Computed values

## Mg2Au4AgAl in R-3m, no. 166, neutral Mg-on-Al antisite defect (MgAl), 32-atom cell
HSE06 results
density of states within about 0.4 eV of the Fermi level: 0.218 states/eV per atom